| formula | symmetry | case | method | remark | result |
|---|---|---|---|---|---|
| Au3 Ga6 Sr2 | P31m, trigonal | neutral native Ga interstitial (Ga_{i}), 33-atom cell | DFT (r2SCAN) | - | average DOS within approximately ±0.4 eV of the Fermi level 0.360 states/eV per atom |
| Au1 Ni1 Pt1 Zn3 Zr3 | P3, trigonal | - | DFT (r2SCAN) | - | average DOS within approximately ±0.4 eV of the Fermi level 0.564 states/eV per atom |
| ScZrN2 | P4/mmm | - | r2SCAN+SOC | - | average DOS within approximately ±0.4 eV of the Fermi level 0.218 states/eV per atom |
| Hf1 N4 Sc4 | R-3m, rhombohedral | neutral N vacancy defect (Vac_{N}) (next to 3 Hf and 3 Sc), 36-atom cell | DFT-PBEsol | - | average DOS within approximately ±0.4 eV of the Fermi level 0.345 states/eV per atom |
| La4 Pt1 | I4/m, tetragonal | neutral O interstitial (O_{i}), 25-atom cell | DFT-PBEsol | - | average DOS within approximately ±0.4 eV of the Fermi level 1.212 states/eV per atom |
| C1 Ta1 W1 | P-3m1, trigonal | - | DFT (LDA) | - | average DOS within approximately ±0.4 eV of the Fermi level 0.351 states/eV per atom |
| C1 La5 Pb3 | P63/mcm, hexagonal | C-site P (P_{C}), 1 in 4 | BEEF-vdW | - | average DOS within approximately ±0.4 eV of the Fermi level 0.853 states/eV per atom |
| Pd2PtAu7Ag | Cm | - | DFT-PBEsol | - | average DOS within approximately ±0.4 eV of the Fermi level 0.406 states/eV per atom; mixing enthalpy with respect to C2/m Pd2Au8Ag and C2/m Pd2Pt8Ag 11.86 meV per atom |
| SrRh6As4 | P-6m2 | Sn substituting for As (9-fold site), 1 in 12 | DFT-PBEsol | - | average DOS within approximately ±0.4 eV of the Fermi level 0.483 states/eV per atom |
| La12AgAl3 | P4/mmm | - | HISS | - | average DOS within approximately ±0.4 eV of the Fermi level 0.977 states/eV per atom |
| La6P5S | C2/m | Hf substituting for La (site 2 of 2), 1 in 18 | DFT-PBEsol | doubtful | average DOS within approximately ±0.4 eV of the Fermi level 0.249 states/eV per atom |
| As2 Ge2 Hf1 Zr1 | P4mm, tetragonal | neutral antisite Zr on the Hf sublattice (Zr_{Hf}), 24-atom cell | r2SCAN+SOC | - | average DOS within approximately ±0.4 eV of the Fermi level 0.308 states/eV per atom |